one-shot HSE06 on r²SCAN+rVV10 orbitals and geometries gives a freestanding Al2O3 thin film with (001) surfaces and 6 cation layers derived from the bulk θ structure (C2/m) (indices based on a 11.8 × 2.9 × 5.6 Å unit cell, 2×1 supercell, coverage of 3 H2O per 34 Å² on each side) (remark: not checked against measurements) an energy relative to the bulk α (corundum, R-3c) phase and free H2O at 0 K of -24.2 meV per cation and an energy of the crystal that it was cut from relative to the bulk α (corundum, R-3c) phase of 45.1 meV per cation.